Simulation summary

scalar-relativistic r²SCAN run on an isolated pair of neutral Hf atoms, lowest electronic state found, spin-unrestricted finished: net unpaired electron count at an internuclear distance of 0.4 Å = 0.00, net unpaired electron count at an internuclear distance of 0.5 Å = 0.00, net unpaired electron count at an internuclear distance of 0.7 Å = 0.00, net unpaired electron count at an internuclear distance of 0.8 Å = 2, net unpaired electron count at an internuclear distance of 0.9 Å = 2, net unpaired electron count at an internuclear distance of 1 Å = 2
scalar-relativistic ωB97M-V run on an isolated pair of neutral Co and Te atoms, lowest electronic state found, spin-unrestricted (remark: unlike r2SCAN's) finished: net unpaired electron count at an internuclear distance of 1.2 Å = 1
scalar-relativistic r²SCAN run on two-atom system of uncharged P and Mo in free space, lowest unrestricted SCF solution located finished: net unpaired electron count at an internuclear distance of 0.5 Å = 1, net unpaired electron count at an internuclear distance of 0.6 Å = 1, net unpaired electron count at an internuclear distance of 0.7 Å = 1, net unpaired electron count at an internuclear distance of 0.8 Å = 1, net unpaired electron count at an internuclear distance of 0.9 Å = 1, net unpaired electron count at an internuclear distance of 1 Å = 1
scalar-relativistic r²SCAN run on an isolated pair of neutral H and Sr atoms, lowest electronic state found, spin-unrestricted (remark: spin-contaminated, so the true ground state's may differ) finished: net unpaired electron count at an internuclear distance of 0.05 Å = 1, net unpaired electron count at an internuclear distance of 0.07 Å = 1
scalar-relativistic CCSD(T) run on two-atom system of uncharged Li and Ba in free space, lowest unrestricted SCF solution located (remark: unlike r2SCAN's) finished: net unpaired electron count at an internuclear distance of 0.1 Å = 1, net unpaired electron count at an internuclear distance of 0.4 Å = 1, net unpaired electron count at an internuclear distance of 2.2 Å = 1, net unpaired electron count at an internuclear distance of 2.4 Å = 1
scalar-relativistic r²SCAN run on pair of neutral Mg atoms in vacuum, lowest unrestricted SCF solution located finished: net unpaired electron count at an internuclear distance of 2.4 Å = 0.00, net unpaired electron count at an internuclear distance of 2.6 Å = 0.00, net unpaired electron count at an internuclear distance of 2.8 Å = 0.00, net unpaired electron count at an internuclear distance of 3 Å = 0.00, net unpaired electron count at an internuclear distance of 3.25 Å = 0.00
scalar-relativistic ωB97M-V run on two-atom system of uncharged He and Re in free space, lowest unrestricted SCF solution located (remark: unlike r2SCAN's) finished: net unpaired electron count at an internuclear distance of 1 Å = 1, net unpaired electron count at an internuclear distance of 1.5 Å = 3
scalar-relativistic r²SCAN run on an isolated pair of neutral P and Br atoms, lowest electronic state found, spin-unrestricted finished: net unpaired electron count at an internuclear distance of 1.1 Å = 2, net unpaired electron count at an internuclear distance of 1.2 Å = 2, net unpaired electron count at an internuclear distance of 1.3 Å = 2, net unpaired electron count at an internuclear distance of 1.4 Å = 2, net unpaired electron count at an internuclear distance of 1.5 Å = 2, net unpaired electron count at an internuclear distance of 1.6 Å = 2
scalar-relativistic r²SCAN run on two-atom system of uncharged Ca and Bi in free space, lowest unrestricted SCF solution located finished: net unpaired electron count at an internuclear distance of 2.2 Å = 1, net unpaired electron count at an internuclear distance of 2.4 Å = 1, net unpaired electron count at an internuclear distance of 2.6 Å = 1
scalar-relativistic Hartree-Fock run on an isolated pair of neutral Li and Cs atoms, lowest electronic state found, spin-unrestricted (remark: unlike r2SCAN's) finished: net unpaired electron count at an internuclear distance of 0.1 Å = 2, net unpaired electron count at an internuclear distance of 0.125 Å = 0.00, net unpaired electron count at an internuclear distance of 0.15 Å = 0.00, net unpaired electron count at an internuclear distance of 0.35 Å = 0.00, net unpaired electron count at an internuclear distance of 0.4 Å = 0.00, net unpaired electron count at an internuclear distance of 0.5 Å = 2
scalar-relativistic r²SCAN run on an isolated pair of neutral Ca and Hg atoms, lowest electronic state found, spin-unrestricted finished: net unpaired electron count at an internuclear distance of 0.7 Å = 2, net unpaired electron count at an internuclear distance of 0.8 Å = 2, net unpaired electron count at an internuclear distance of 0.9 Å = 2, net unpaired electron count at an internuclear distance of 1 Å = 2, net unpaired electron count at an internuclear distance of 1.1 Å = 2, net unpaired electron count at an internuclear distance of 1.2 Å = 2
scalar-relativistic ωB97M-V run on two-atom system of uncharged Cu and Mo in free space, lowest unrestricted SCF solution located (remark: unlike r2SCAN's) finished: net unpaired electron count at an internuclear distance of 0.5 Å = 1
scalar-relativistic Hartree-Fock run on two-atom system of uncharged Sb and Te in free space, lowest unrestricted SCF solution located (remark: unlike r2SCAN's) finished: net unpaired electron count at an internuclear distance of 0.8 Å = 5
scalar-relativistic r²SCAN run on two-atom system of uncharged Rb and Sb in free space, lowest unrestricted SCF solution located finished: net unpaired electron count at an internuclear distance of 1.3 Å = 0.00, net unpaired electron count at an internuclear distance of 1.4 Å = 0.00, net unpaired electron count at an internuclear distance of 1.5 Å = 0.00, net unpaired electron count at an internuclear distance of 1.6 Å = 0.00, net unpaired electron count at an internuclear distance of 1.8 Å = 0.00, net unpaired electron count at an internuclear distance of 2 Å = 0.00
scalar-relativistic MP2 run on two-atom system of uncharged Ge and Mo in free space, lowest unrestricted SCF solution located (remark: unlike r2SCAN's) finished: net unpaired electron count at an internuclear distance of 0.45 Å = 0.00, net unpaired electron count at an internuclear distance of 1.2 Å = 0.00, net unpaired electron count at an internuclear distance of 1.3 Å = 2, net unpaired electron count at an internuclear distance of 1.8 Å = 2, net unpaired electron count at an internuclear distance of 2 Å = 0.00
scalar-relativistic r²SCAN run on two-atom system of uncharged Cu and Pd in free space, lowest unrestricted SCF solution located finished: net unpaired electron count at an internuclear distance of 0.3 Å = 1, net unpaired electron count at an internuclear distance of 0.35 Å = 1, net unpaired electron count at an internuclear distance of 0.4 Å = 3, net unpaired electron count at an internuclear distance of 0.45 Å = 1, net unpaired electron count at an internuclear distance of 0.5 Å = 1, net unpaired electron count at an internuclear distance of 0.6 Å = 1
scalar-relativistic r²SCAN run on two-atom system of uncharged Cu and Lu in free space, lowest unrestricted SCF solution located finished: net unpaired electron count at an internuclear distance of 1.4 Å = 2, net unpaired electron count at an internuclear distance of 1.5 Å = 2, net unpaired electron count at an internuclear distance of 1.6 Å = 2, net unpaired electron count at an internuclear distance of 1.8 Å = 2, net unpaired electron count at an internuclear distance of 2 Å = 0.00, net unpaired electron count at an internuclear distance of 2.2 Å = 0.00
scalar-relativistic MP2 run on two-atom system of uncharged Ar and Ga in free space, lowest unrestricted SCF solution located (remark: unlike r2SCAN's) finished: net unpaired electron count at an internuclear distance of 0.2 Å = 5
scalar-relativistic r²SCAN run on an isolated pair of neutral Pt and Au atoms, lowest electronic state found, spin-unrestricted finished: net unpaired electron count at an internuclear distance of 1.1 Å = 1, net unpaired electron count at an internuclear distance of 1.2 Å = 3, net unpaired electron count at an internuclear distance of 1.4 Å = 1, net unpaired electron count at an internuclear distance of 1.5 Å = 1, net unpaired electron count at an internuclear distance of 1.6 Å = 1, net unpaired electron count at an internuclear distance of 1.8 Å = 1
scalar-relativistic r²SCAN run on two-atom system of uncharged Ca and Ba in free space, lowest unrestricted SCF solution located finished: net unpaired electron count at an internuclear distance of 2 Å = 2, net unpaired electron count at an internuclear distance of 2.2 Å = 2, net unpaired electron count at an internuclear distance of 2.4 Å = 2
scalar-relativistic r²SCAN run on two-atom system of uncharged In and La in free space, lowest unrestricted SCF solution located finished: net unpaired electron count at an internuclear distance of 0.35 Å = 0.00, net unpaired electron count at an internuclear distance of 0.4 Å = 0.00, net unpaired electron count at an internuclear distance of 0.45 Å = 0.00, net unpaired electron count at an internuclear distance of 0.5 Å = 0.00, net unpaired electron count at an internuclear distance of 0.7 Å = 2, net unpaired electron count at an internuclear distance of 0.8 Å = 4
scalar-relativistic CCSD(T) run on an isolated pair of neutral P and Nb atoms, lowest electronic state found, spin-unrestricted (remark: less sure, as one determinant describes the pair poorly; unlike r2SCAN's) finished: net unpaired electron count at an internuclear distance of 1.2 Å = 2
scalar-relativistic r²SCAN run on two-atom system of uncharged He and Hg in free space, lowest unrestricted SCF solution located finished: net unpaired electron count at an internuclear distance of 2.4 Å = 0.00, net unpaired electron count at an internuclear distance of 2.6 Å = 0.00, net unpaired electron count at an internuclear distance of 2.8 Å = 0.00, net unpaired electron count at an internuclear distance of 3 Å = 0.00
scalar-relativistic r²SCAN run on two-atom system of uncharged Mg and Pd in free space, lowest unrestricted SCF solution located (remark: spin-contaminated, so the true ground state's may differ) finished: net unpaired electron count at an internuclear distance of 1.1 Å = 0.00, net unpaired electron count at an internuclear distance of 1.2 Å = 0.00